LAK on r2SCAN geometries run on amorphous InGaZnO4 (cooled at 270 K/ps), Ga atom (bonded to 5 O; 2.90 Å from the defect) at interstitial H (charge -1; as a hydroxyl; nearest metals Ga at 2.3 Å, Ga at 2.6 Å, In at 2.9 Å, Ga at 2.9 Å and Zn at 3.0 Å) (remark: such values missed their lab check; a learned potential made the glass; metals trap two of the electrons, and in HSE06 such forms are almost never as stable as charge +1; includes a lasting rearrangement of the glass) finished: C_Q (e²qQ/h) of ⁷¹Ga = 18.9 MHz